{"formula": "Al₂PAs", "sg": "#115", "xc": "PBEsol", "total (electronic + ionic) dielectric constant": 11.0}
{"formula": "Ge₅HfN₈", "sg": "#82", "xc": "optB88-vdW", "electron band mass [m₀]": 0.21}